Task: estimate the PBEsol result for ordered Cd0.4Zn0.6S0.6Te0.4 (R3m).
Answer: G_Hill 16.75 GPa, isotropic Young's modulus in the Voigt–Reuss–Hill (VRH) scheme 45.70 GPa, c11 75.15 GPa, c12 49.93 GPa, c13 37.47 GPa and c33 106.6 GPa

Q: What does MACE-MPA-0+D3(BJ) (machine-learned potential) give for ScSbSe2Te (R3m)?
A: The G_Hill is 20.75 GPa, the isotropic Young's modulus in the Voigt–Reuss–Hill (VRH) scheme is 51.64 GPa, the c11 is 70.29 GPa, the c12 is 15.46 GPa, the c13 is 16.46 GPa and the c33 is 65.87 GPa.

Experimentally, W (Im-3m) has a shear modulus of 160 GPa (bcc, polycrystal), a Young's modulus of 410 GPa (bcc, 293 K), a C11 of 501 GPa (bcc, single crystal, 298 K), a C12 of 198 GPa (cubic, single crystal, 293 K) and a C44 of 151.4 GPa (cubic, single crystal, 293 K).
Task: estimate the SevenNet-l3i5 (machine-learned potential) result for alpha-W.
Answer: G_Hill 90.49 GPa, isotropic Young's modulus in the Voigt–Reuss–Hill (VRH) scheme 248.2 GPa, c11 455.5 GPa, c12 254.6 GPa and c44 84.38 GPa

Q: What does PET-OMat-S (machine-learned potential) give for ordered Al0.5In2.5GaN3As (Imm2)?
A: The G_Hill is 46.15 GPa, the isotropic Young's modulus in the Voigt–Reuss–Hill (VRH) scheme is 119.8 GPa, the Γ-point frequency of the computational cell's topmost phonon branch is 532.9 cm-1, the ΔH_mix relative to In3GaN3As (Amm2) and Al3GaN3As (Amm2) is 40.22 meV atom⁻¹, the Poisson's ratio ν_H in the Hill approximation is 0.298 and the Vickers hardness (empirical model) is 6.969 GPa.

Q: What does PET-MAD-S 1.6 (machine-learned potential) give for Cu4BiAsP2S4 (Pm)?
A: The G_Hill is 26.63 GPa, the isotropic Young's modulus in the Voigt–Reuss–Hill (VRH) scheme is 70.88 GPa, the Γ-point frequency of the computational cell's topmost phonon branch is 424.5 cm-1 and the ΔH_mix relative to Cu4BiAs3S4 (Pm) and Cu4BiP3S4 (Pm) is 2.077 meV atom⁻¹.

Task: estimate the Tersoff (force field) result for Si3Ge (P-4m2).
Answer: G_Hill 54.25 GPa, isotropic Young's modulus in the Voigt–Reuss–Hill (VRH) scheme 136.0 GPa, enthalpy of mixing ΔH_mix with respect to pure Fd-3m silicon and Fd-3m germanium 5.782 meV atom⁻¹, Poisson's ratio ν_H in the Hill approximation 0.253, isotropic aggregate V_P 7.215 km s⁻¹ and aggregate shear-wave velocity V_S 4.146 km s⁻¹

Q: What does GFN1-xTB (tight binding) give for Ti5NbN6 (P-3m1)?
A: The G_Hill is 114.8 GPa, the isotropic Young's modulus in the Voigt–Reuss–Hill (VRH) scheme is 296.6 GPa, the c11 is 409.5 GPa, the c12 is 159.9 GPa, the c13 is 157.1 GPa and the c33 is 369.5 GPa.

Task: estimate the MACE-MPA-0 (machine-learned potential) result for Ga2CO (P3m1).
Answer: G_Hill 50.01 GPa, isotropic Young's modulus in the Voigt–Reuss–Hill (VRH) scheme 131.2 GPa, c11 190.3 GPa, c12 87.69 GPa, c13 69.42 GPa and c33 214.6 GPa